DFT results

- B2 ScPd: r2SCAN + Boltzmann transport with electron-phonon scattering (remark: this method missed its lab check) phonon contribution to the electrical resistivity at 295 K 10.2 μΩ cm, EMFP at 295 K (ρλ product / phonon-limited resistivity) 7.67 nm
- m-zirconia, O–O defect pair (Oᵢ–Oᵢ), charge +2, atom: O with 2 O at 1.46 to 1.50 Å and 2 Zr at 2.31 to 2.55 Å, part of the defect: HSE06 ΔSCF on r2SCAN geometries (remark: such values missed their lab check) O 1s BE shift referenced to the mean over O sites in the pristine host 5.79 eV
- slab of Si(110) whose top-layer atoms are each capped with one H, etch step F2(g) → F (on the site's neighbour H) + F (on the site's own Si), with the surface's Si-H parted, which frees HF (the first reaction of F2 near the Si-Si back bond of (*Si)(*SiH)2SiH), cell area 1.25 nm²: r2SCAN+rVV10 (remark: not checked against measurements) energy of reaction (infinitely separated reactants to product) -6.78 eV
- Ta(CH3C(CH2)CH3)Br4 adsorbed on Al-terminated Al3Ta(110): optB88-vdW//rev-vdW-DF2 (remark: the same calculation in rev-vdW-DF2 missed its lab check) energy of formation from Ta(s), HBr(g), CH₄(g) and H₂(g) -2.40 eV